Crystal & Space group & Case & Theory & Remark & Result \\
\hline
gaseous IrOF⁻ & - & doublet, anion of: fluorooxoiridium & ωB97X-D3(BJ) & - & zero-point energy 0.106 eV \\
(100) face of MgO with no adsorbed species & - & recoil ejection of O from the surface, kick 25° from the outward normal at a random open azimuth to the O atom, which has 5 O-Mg bonds to the surface and is outermost, 1.41 nm² cell at 0 K, one trajectory after a recoil of 13.17 eV & r2SCAN molecular dynamics & - & rise of the O (at 43.91 fs) 3.53 Å; rise of the O (at 54.09 fs) 4.04 Å; rise of the O (at 64.94 fs) 4.54 Å \\
TS(SnCl$_2$ + Si$_2$H$_6$ → Sn(SiH$_3$)Cl + SiH$_3$Cl, gas-phase silylation) & - & singlet path & ωB97X-D3(BJ) & - & Si-Cl distance (forming bond) 2.42 Å; Si-Cl Mayer bond order (forming bond) 0.54 \\
gaseous RuO(OH) & - & name: hydroxooxoruthenium & ωB97M-V//ωB97X-D3(BJ) & a ground state's spin is unsure & electronic energy of the quartet relative to the doublet 0.35 eV \\
amorphous Al$_2$O$_3$ with 7.2×10¹⁴ OH/cm² & - & reaction O-H* + MoO2Cl2 → O-MoO2Cl* + HCl at a full inhibitor layer of butylphosphonic acid (bound by BuPO3H2 + OH* → PC4H10O3* + H2O; 5.4 per nm²), less one molecule per cell,, 1.11 nm² cell, gas at 10 Pa & transition-state theory on rev-vdW-DF2//r2SCAN+rVV10 & not checked against measurements; a higher saddle may lie on the way; one patch of a glass that a learned potential made; the reference layer relaxed to a lower form; the slab has a lower form; with estimated vibrations & log10 of the rate constant of the reaction from the adsorbed state in s⁻¹ (400 °C) 6.2 \\
reaction BH$_3$* + Cl* → BH$_2$* + HCl* on the Ir(111) surface & - & - & optB88-vdW//rev-vdW-DF2 & not checked against measurements & reaction energy (each species adsorbed separately) 1.11 eV \\
the gas-phase reaction Mo(O)HBr3 → MoOBr2 + HBr & - & - & transition-state theory on PBE0-D3(BJ)//ωB97M-V & not checked against measurements; the products need a change of spin & log10 of the high-pressure rate constant in s⁻¹ (200 °C) 5.0; log10 of the high-pressure rate constant in s⁻¹ (300 °C) 6.5; log10 of the high-pressure rate constant in s⁻¹ (400 °C) 7.6 \\
scandium-doped HfO$_2$, monoclinic P21/c polymorph, 12.5% cation-site substitution, 3.12% of O sites vacant as compensation & - & stress-free, one quasi-random Hf28Sc4O62 cell & DFT (LDA) & - & mean static permittivity (at fixed strain) 16.9; lowest principal static permittivity (at fixed strain) 14.5; middle principal static permittivity (at fixed strain) 17.6; highest principal static permittivity (at fixed strain) 18.6 \\
Al(CH$_3$)I$_2$_ad → Al(CH$_3$)I_ad + I_ad on Al-terminated γ-TiAl (110) & - & - & RPBE//rev-vdW-DF2 & - & activation barrier from the adsorbed reactant 0.03 eV; energy of the transition state relative to the gas-phase reactant -0.98 eV \\
amorphous gallium zinc oxide with an atomic Ga:Zn ratio of 1:5 & - & O atom (neighbours Zn at 1.96 Å (which has 4 O), Zn at 2.03 Å (4 O), Zn at 2.05 Å (4 O), Zn at 2.10 Å (4 O)), defect-free, quenched sample 2 & LAK ΔSCF on r2SCAN geometries & not checked against measurements; a learned potential made the glass & core-level O 1s binding-energy shift (relative to its element's mean in the defect-free film) -0.19 eV \\
single In atom on freestanding 1T-PtSe$_2$ monolayer with one Se vacancy in the top Se layer & - & where it lands from above, in a periodic sheet of 47 atoms & r2SCAN+rVV10 & - & highest filled level relative to the vacuum (on the atom's side) -5.25 eV; lowest empty level relative to the vacuum (on the atom's side) -4.77 eV \\
gaseous Ru(CO)3(PMe3) & - & name: tricarbonyl(trimethylphosphine)ruthenium & binary-encounter-Bethe (BEB) theory on Hartree-Fock orbitals with an ωB97M-V threshold & not checked against measurements; Hartree-Fock's electronic state may differ from DFT's & total electron-impact ionization cross section at 50 eV 22.9 Å²; total electron-impact ionization cross section at 70 eV 24.8 Å²; total electron-impact ionization cross section at 100 eV 24.7 Å²; total electron-impact ionization cross section at 200 eV 20.2 Å²; total electron-impact ionization cross section at 500 eV 12.2 Å²; total electron-impact ionization cross section at 1000 eV 7.48 Å² \\
monoclinic ZrO$_2$ & P2$_1$/c & Sb$_{Zr}$ & DFT-HSE06 & this method missed its lab check & highest stable charge 1 e; lowest stable charge -1 e \\
the gas-phase reaction InH2(SH) → InH2 + SH & - & - & a collision-limit estimate on r2SCAN-D4//PBE0-D3(BJ) & not checked against measurements & log10 of an upper bound on the high-pressure rate constant in s⁻¹ (200 °C) -18.6; log10 of an upper bound on the high-pressure rate constant in s⁻¹ (300 °C) -12.4; log10 of an upper bound on the high-pressure rate constant in s⁻¹ (400 °C) -8.1 \\
gaseous ScCp3 & - & 10 Pa in 100 Pa of N2 & unimolecular rate theory on ωB97M-V//PBE0-D3(BJ) & this method missed its lab check on main-group rates & log10 of an upper bound on the total one-step unimolecular decomposition rate in s⁻¹ (100 °C) -19.3; log10 of an upper bound on the total one-step unimolecular decomposition rate in s⁻¹ (200 °C) -10.7; log10 of an upper bound on the total one-step unimolecular decomposition rate in s⁻¹ (300 °C) -5.1; log10 of an upper bound on the total one-step unimolecular decomposition rate in s⁻¹ (400 °C) -1.2; temperature at which an upper bound on the total one-step unimolecular decomposition rate reaches 0.01 s⁻¹ 375 °C \\
decomposition of adsorbed Sc(CH$_3$C(CH$_2$)CH$_3$)I2 to adsorbed ScI$_2$ and CH$_3$C(CH$_2$)CH$_3$ species on the Al/Sc-terminated (111) surface of Al$_3$Sc & - & - & RPBE//rev-vdW-DF2 & - & activation barrier from the adsorbed reactant 1.03 eV \\
missing aluminum atom on the C2/m CuAl(001) surface terminated by a mixed aluminum–copper layer & - & ideal cut, lowest-energy termination, cell with β = 125° & RPBE & the same calculation in r2SCAN missed its lab check on pure metals' adatoms; its lowest form is Cu vacancy plus Cu on Al's site; a lower path may exist & migration barrier (across [0-10]) 1.36 eV; activation energy of diffusion, formation plus migration (across [0-10], stoichiometric crystal at 300 °C) 2.11 eV; saddle-point energy relative to the unreconstructed defect (across [0-10]) 1.22 eV \\
amorphous InGaZnO4 of low density (4.75 g/cm³) & - & O atom (bonded to 2 In and 1 Ga; 1.75 Å from the defect) at interstitial H (charge -1; as a hydroxyl; nearest metals Zn at 2.3 Å, Ga at 2.3 Å, In at 2.6 Å, In at 2.8 Å and In at 2.8 Å) & LAK on r2SCAN geometries & such values missed their lab check; a learned potential made the glass; it may ionize in a larger cell; metals trap two of the electrons, and in HSE06 such forms are almost never as stable as charge +1; includes a lasting rearrangement of the glass & quadrupole coupling C_Q of ¹⁷O 3.98 MHz \\
amorphous SiO$_2$ surface with 4.1 F atoms per nm² & - & reaction HfCp(NMe2)3 → Hf(C5H5)(NMe2)2* + NMe2* (opening one of the surface's Si-O bonds; HfCp(NMe2)3 = (cyclopentadienyl)tris(dimethylamido)hafnium), 1.45 nm² cell, gas at 10 Pa & transition-state theory on r2SCAN+rVV10 & this method missed its lab check on sticking probabilities; one patch of a glass that a learned potential made; the product can fall back, so it assumes a further step that takes 1 s; the slab has a lower form; with estimated vibrations & log10 of the net rate per site in s⁻¹, ignoring competing reactions (150 °C) -0.4; log10 of the net rate per site in s⁻¹, ignoring competing reactions (250 °C) -3.8; log10 of the net rate per site in s⁻¹, ignoring competing reactions (350 °C) -6.1; log10 of the net rate per site in s⁻¹, ignoring competing reactions (450 °C) -7.7 \\
gaseous HfCp⁻ & - & triplet, anion of: (cyclopentadienyl)hafnium & ωB97X-D3(BJ) & more diffuse functions might bind the anion more & zero-point energy 2.224 eV \\
amorphous In-Ga-Zn-O (In:Ga:Zn = 1:1:2) & - & In atom (bonded to 5 O at 2.07 to 2.25 Å), defect-free, quenched sample 6 & r2SCAN with semicore states & such values missed their lab check, which had only other elements; a learned potential made the glass; the sign means little, as η is near 1 & quadrupole coupling C_Q of ¹¹⁵In 240 MHz \\
LaRhSn & P$\bar{6}$2m & r2SCAN structure & r2SCAN + Boltzmann transport with a constant mean free path & not checked against measurements & transverse orbital magnetoresistance Δρ/ρ (averaged over three axes, with field times mean free path at 100 T nm) 2.8 %; transverse orbital magnetoresistance Δρ/ρ (averaged over three axes, with field times mean free path at 1000 T nm) 62 %; longitudinal orbital magnetoresistance Δρ/ρ (averaged over three axes, with field times mean free path at 100 T nm) 1.5 %; longitudinal orbital magnetoresistance Δρ/ρ (averaged over three axes, with field times mean free path at 1000 T nm) 30 % \\
OH- and NH-terminated β-Si$_3$N$_4$(0001) (6.0 OH/nm², 6.0 NH/nm²) & - & dicarbonyl(methylcyclopentadienyl)(nitrosyl)molybdenum adsorbed, 1.50 nm² cell & transition-state theory on r2SCAN+rVV10 & not checked against measurements; the slab has a lower form & Arrhenius activation energy of molecular desorption (250 °C) 0.71 eV; log10 of the prefactor of molecular desorption in s⁻¹ (250 °C) 17.8; log10 of the rate constant of molecular desorption in s⁻¹ (150 °C) 9.3; log10 of the rate constant of molecular desorption in s⁻¹ (250 °C) 11.0; log10 of the rate constant of molecular desorption in s⁻¹ (350 °C) 12.1; log10 of the rate constant of molecular desorption in s⁻¹ (450 °C) 12.8 \\
H-elimination step cyclo[CH$_2$CH$_2$CH$_2$CH$_2$CH$_2$]* → cyclo[CH$_2$CH$_2$CH$_2$CH$_2$CH]* + H* on a TiN(100) slab with N/Ti termination & - & - & harmonic transition-state theory on r2SCAN+rVV10//rev-vdW-DF2 & the same calculation in rev-vdW-DF2 missed its lab check on barriers & log10 of the forward rate constant in s⁻¹ (200 °C) -1.8; log10 of the forward rate constant in s⁻¹ (300 °C) 0.5; log10 of the forward rate constant in s⁻¹ (400 °C) 2.1; log10 of the backward rate constant in s⁻¹ (300 °C, per site at unit coverages) 6.9; log10 of the reaction probability per collision from the gas (300 °C) -10.9 \\